First-principles data

When a neutral Se-on-Ag antisite in Ag2CoSn3Se8 (space group R-3m) (28-atom cell, from the pure elements) is calculated with DFT-PBEsol, the defect formation energy is 0.37 eV.
When neutral V_{Al} (site 4 of 5) in Ga2Al5Sb7 (space group R3m, no. 160) (42-site supercell, all Δμ = 0 relative to the elemental phases) is calculated with DFT-HSE06 (remark: doubtful: it includes the strain energy of another functional's geometry), the defect formation energy is 3.36 eV.
We ran DFT-PBEsol on a neutral Nb interstitial in Nb3SnS6 (space group P6322) (40-atom cell, from the pure elements) and found that its defect formation energy is 0.71 eV.
When neutral Al_{Fe} (14-fold site) in Fe4CoAl (space group P4/mmm, no. 123) (24-site supercell, all Δμ = 0 relative to the elemental phases) is calculated with r²SCAN+rVV10, the defect formation energy is -0.09 eV.